First-principles data

Compound	Space group	Method	Result
HfPd9Sn2	P4/mmm	r²SCAN	product of resistivity and electron mean free path along the least favourable axis 41.1 ×10⁻¹⁶ Ω m²
Ti2PtCu	I4/mmm	r²SCAN	product of resistivity and electron mean free path along the least favourable axis 9.09 ×10⁻¹⁶ Ω m²
NaAgRhCl6	P-31c	r²SCAN	product of resistivity and electron mean free path along the least favourable axis 108 ×10⁻¹⁶ Ω m²; transport spin polarization -99 %
GaZr4N2S	P-6m2	r²SCAN	product of resistivity and electron mean free path along the least favourable axis 47.0 ×10⁻¹⁶ Ω m²